{"formula": "BiInS₂", "sg": "P6̄m2", "xc": "PBE", "density of states within about 0.2 eV of the Fermi level [states/eV per atom]": 0.210, "mean Fermi velocity [10⁵ m/s]": 4.062}